According to HSE06, BiHgO₂I (P2₁/m) has a calculated E_gap of 2.63 eV.
At the r2SCAN level, LuMgPt (Pnma) shows a magnetic moment of 0.00 μB/atom.